Simulation summary

AgMo in No. 65, +1.2% biaxial strain in the (010) plane
functional: PBEsol
lattice strain perpendicular to the (010) planes: -1.675 %

VNbO5 in No. 8, +2.4% biaxial strain in the (010) plane
functional: PBEsol
lattice strain perpendicular to the (010) planes: -1.610 %

CaCu3Zn2 in Cmmm, -2% biaxial strain in the (010) plane
functional: PBE
remark: doubtful
lattice strain perpendicular to the (010) planes: 2.124 %

Sn2NiCuAg4 in No. 6, -3.6% biaxial strain in the (010) plane
functional: PBEsol
lattice strain perpendicular to the (010) planes: 4.234 %

Ni2InBi in Pmn21, +4.5% biaxial strain in the (010) plane
functional: PBE
lattice strain perpendicular to the (010) planes: -6.127 %

orthorhombic VCuLiO4, -3% biaxial strain in the (010) plane
functional: PBEsol
remark: doubtful
lattice strain perpendicular to the (010) planes: 2.294 %

Ga2Zn2Au in No. 37, -1% biaxial strain in the (010) plane
functional: PBE
remark: doubtful
lattice strain perpendicular to the (010) planes: 1.096 %

LiGaAsCl in I212121, -2% biaxial strain in the (010) plane
functional: PBE
lattice strain perpendicular to the (010) planes: 1.580 %

Fe2CoPd2Ni3 in C2/m, +1.6% biaxial strain in the (010) plane
functional: PBEsol
remark: doubtful
lattice strain perpendicular to the (010) planes: -0.924 %